PET-OMat-S (machine-learned potential) predicts that Ga3AlS4Se2 (#8) has a transverse elastic wave velocity in the polycrystal of 2.346 km/s and an elastic Debye temperature θD of 261.5 K.
DFT (PBEsol) gives the (010) surface of K2AuAgO4 (Amm2) (10.7 Å film) an ionisation energy of 3.98 eV.
DFT (r2SCAN) predicts that the Al2ZnBa (11-20) surface (#166) (6.5 Å film) has an average nearest-neighbor distance ⟨dNN⟩ of 2.830 Å, a film thickness (nucleus to nucleus) of 4.880 Å and a smallest interatomic separation of 2.569 Å.
hybrid DFT (HSE06) predicts that the Ga3N2P (10-10) surface (#157) (5.1 Å film) has a calculated direct gap Eg,dir of 2.137 eV.
PET-MAD-S 1.6 (machine-learned potential) predicts that a neutral Ru vacancy (V_Ru) (site 2 of 3) in Al3Ru5Ta2 (#2) (30-atom cell, from the pure elements) has an E_f of 2.60 eV.
MS1 predicts that Sc2Y2O (#123) has a mean density of states in a window of roughly ±0.4 eV centred on EF of 1.008 states/eV per atom.
DFT (PBEsol) gives Y-site Pb (Pb_Y) (site 2 of 3) in monoclinic yttrium oxide (#12) (1 in 12) (remark: doubtful: the moment doesn't fit the electron count, so bands are partly filled on this k-mesh) a net spin magnetization integrated over the cell of 0.628 μ_B and a maximum atom-resolved spin moment of 0.109 μ_B.
optB88-vdW predicts that the neutral B self-interstitial (B_i) in stillwellite-type BaBAsO5 (24-atom cell) has a net spin magnetization integrated over the cell of 1 μ_B and a maximum atom-resolved spin moment of 0.270 μ_B.
DFT (LDA) gives the HfPTe (100) surface (#71) (10.8 Å film) an electron work function of 4.70 eV.
DFT (PBEsol) gives Nb2Co3Zn2 (R-3m) a volume of 13.7 Å^3/atom.
DFT (r2SCAN) gives Zn-site Cd (Cd_Zn) (5-fold site) in AlZn3La2Ge4 (#115) (8.33% Cd) a mean density of states in a window of roughly ±0.4 eV centred on EF of 0.338 states/eV per atom.
r2SCAN+SOC predicts that the TiWSiGe3 (100) surface (#5) (10.5 Å film) has an electron work function of 4.53 eV.
DFT (LDA) predicts that Rh6BaGe4 (#187) has a mean density of states in a window of roughly ±0.4 eV centred on EF of 0.443 states/eV per atom.
PET-MAD-S 1.6 (machine-learned potential) gives CuRh3 (#187) a lowest q = 0 optical phonon frequency ν_opt (minus sign if imaginary) of 88.02 1/cm.
DFT (r2SCAN) gives Ti4V9 (R-3m) a lattice constant a of 4.866 Å and a unit cell dimension c of 27.71 Å.
hybrid DFT (HSE06) gives CdHg3SeS3 (R3m) (remark: doubtful: it includes the strain energy of another functional's geometry) an excess enthalpy over a mechanical mixture of P-43m CdHg3Se4 and P-43m CdHg3S4 of 4.347 meV atom⁻¹.
DFT (r2SCAN) predicts that the AlIn4Sb5 (100) surface (#119) (6.9 Å film) has a specific surface energy of 0.50 J m⁻².
r2SCAN+rVV10 gives In-site Cd (Cd_In) (site 1 of 2) in InScO3 (#146) (1 in 8) a net spin magnetization integrated over the cell of 1 μ_B and a maximum atom-resolved spin moment of 0.136 μ_B.
rVV10 gives a two-dimensional structure of HgCa2I4 (#166) (1 layer) a cleaving energy of 0.24 J m⁻².
TM predicts that C substituting for Ge (site 8 of 8) in Sn3Ge8Si (Cm) (1 in 24) (remark: doubtful: it includes the strain energy of another functional's geometry) has a substitutional energy of 2.62 eV.
DFT (PBEsol) predicts that the Zn5Pt6Zr (010) surface (#65) (6.0 Å film) has a mean density of states in a window of roughly ±0.2 eV centred on EF of 0.585 states/eV per atom.
DFT (r2SCAN) gives Zn6NbTi5 (#71) (remark: doubtful) a magnetic moment of 0.31 μB/atom.
DFT (PBEsol) gives Cu-site Au (Au_Cu) in CuCo7 (#225) (1 in 4) a substitutional energy of 0.47 eV.
BEEF-vdW predicts that Zn-site Ga (Ga_Zn) (site 2 of 4) in Zn4HgCd3Te8 (#160) (1 in 12) (remark: doubtful: the moment doesn't fit the electron count, so bands are partly filled on this k-mesh) has a net spin magnetization integrated over the cell of 0.669 μ_B and a maximum atom-resolved spin moment of 0.124 μ_B.